When CsRbSnClI$_{5}$ (Imm2) is calculated with MACE-MPA-0 (machine-learned potential) (remark: doubtful: the cell and its end members may not have kept one structure), the enthalpy of mixing ΔH$_{mix}$ from the I4mm end members Cs$_{2}$SnClI$_{5}$ and Rb$_{2}$SnClI$_{5}$ is 0.207 meV/atom.